First-principles data

At the r2SCAN meta-GGA level, MnFe<sub>2</sub>Ni<sub>9</sub> (space group Cmmm, orthorhombic) (at 9 GPa) shows a mean density of states in a window of roughly ±0.4 eV centred on E<sub>F</sub> of 0.523 states/eV per atom, a near-E<sub>F</sub> spin polarization of -45.84 % and a maximum local spin moment of 3.542 μB.
At the DFT (PBE) level, Ti<sub>4</sub>Nb<sub>4</sub>Si<sub>5</sub>Ge<sub>3</sub> (space group Pm, monoclinic) (-1.5% uniaxial strain along [100]) shows a mean density of states in a window of roughly ±0.4 eV centred on E<sub>F</sub> of 0.547 states/eV per atom.
At the DFT-LDA level, CuS (space group P6<sub>3</sub>mc, hexagonal) shows a mean density of states in a window of roughly ±0.4 eV centred on E<sub>F</sub> of 0.713 states/eV per atom.
At the revPBE level, TiMn<sub>2</sub> Laves phase (+2% biaxial strain in the (0001) plane, other dimensions held) shows a mean density of states in a window of roughly ±0.4 eV centred on E<sub>F</sub> of 1.387 states/eV per atom.